## monoclinic Ga2O3, lithium substitutional on gallium, charge -1, spin 1/2, on the Ga site with 4 O at a mean 1.84 Å, about Cs symmetry, nucleus: Ga with 4 O at 1.83 to 1.86 Å, 4.27 Å from the atom with the most spin
HSE results
remark: the isotropic part lacks core polarization
isotropic ⁶⁹Ga hyperfine coupling a: -3.64 MHz
axial ⁶⁹Ga hyperfine coupling b (A∥ = a + 2b): 0.23 MHz

## wurtzite GaN (P63mc), Ca on Ga's site next to interstitial F, charge -1, spin 1/2, about C1 symmetry, nucleus: Ga with 4 N at 1.93 to 1.95 Å, 4.5 Å from the atom with the most spin
r2SCAN on HSE06 geometries results
remark: the isotropic part lacks core polarization; in a test radical the isotropic part was over 25% off the all-electron value
isotropic ⁶⁹Ga hyperfine coupling a: 14.4 MHz
axial ⁶⁹Ga hyperfine coupling b (A∥ = a + 2b): 6.16 MHz